Compound	Symmetry	System	Theory	Density of states within about 0.4 eV of the Fermi energy [states/eV per atom]
tetragonal Sn₂Rh	I4/mcm, no. 140	Cd_Sn, 1 out of 16	r²SCAN	0.386